Simulation summary

HSE06 run on a regular Si-Si bond with added F near the interface of nitrided SiO2 on Si(001), 1.2 Å into the Si from interface 1 (remark: one site in one model; shallow levels aren't counted) finished: stable charge state at the Si VBM = 1 e, defect charge state with the Fermi level at the Si conduction band edge = -1 e